DFT results

## Fe25Ir2 in R3m, rhombohedral, far pair
HISS results
remark: doubtful: it includes the strain energy of another functional's geometry
defect pairing energy (negative when pairing is favourable): 1.460 eV